Simulation summary

formula	space group	case	theory	near-Fermi-level density of states (DOS, window half-width ≈ 0.4 eV) [states/eV per atom]
Ge₆Si₅C	Pm, No. 6	arsenic dopant on a silicon site (site 2 of 5), substitution level 1/10	HSE06 hybrid DFT	0.117
orthorhombic RuB₂	-	-	rSCAN	0.231